At the PBEsol on rescaled r²SCAN geometries level, brittle cleavage along a (100) sheet of Nb solutes occupying Ti lattice sites in TiN (space group Fm-3m) (areal density of Nb 2.79 per nm² (1 every 4 planar primitive cells), neutral cell, cut across a 2.12 Å interlayer gap, mixed Ti/N termination on each face) (remark: not checked against measurements) shows an E_seg per Nb atom (bulk → relaxed cleavage surface, negative values weaken cohesion) of -0.19 eV, a relaxed (W_sep − W_sep,pure)/W_sep,pure of -2.9 % and a relaxed cleavage energy (sum over both faces) of 2.89 J m-2.